K/Ta co-doped perovskite BaTiO₃ (4 K_Ba + 4 Ta_Ti per 8 f.u.), single special quasi-random cell, stress-free bulk, Cc / DFT-LDA (remark: not checked against measurements) / computed bandgap energy 1.9 eV
monoclinic HfO₂ with a fluorinated (001) face carrying bridging fluorine at an areal density of 7.6 nm⁻², C atom (bonded to 2 H and 2 C; one of 2 alike) of intact adsorbed Ru(EtCp)2, surface coverage 0.95 nm⁻² / PBEsol ΔSCF on r2SCAN+rVV10 geometries (remark: not checked against measurements; one of several forms of this termination; the surface is metastable, as it has a lower form) / core-level C 1s binding-energy shift (relative to C bonded to 2 H and 2 C in gaseous Ru(EtCp)2) -0.18 eV
silicon carbide in F-43m, No. 216, under [100] uniaxial compressive stress / r2SCAN meta-GGA / volumetric strain (expansion positive) under 12% compressive strain -5.2 % / volumetric strain (expansion positive) under 14% compressive strain -6.0 % / volumetric strain (expansion positive) under 16% compressive strain -6.9 % / volumetric strain (expansion positive) under 18% compressive strain -7.8 % / volumetric strain (expansion positive) under 20% compressive strain -8.8 % / volumetric strain (expansion positive) under 22% compressive strain -9.8 %
MgAl2O4 spinel in Fd-3m, Ru on Mg's site / HSE06 hybrid DFT / minimum Ru–O interatomic distance in charge state 0 2.06 Å / off-centre displacement of the Ru atom at charge 0 0.00 Å / minimum Ru–O interatomic distance in charge state -1 2.12 Å / off-centre displacement of the Ru atom at charge -1 0.01 Å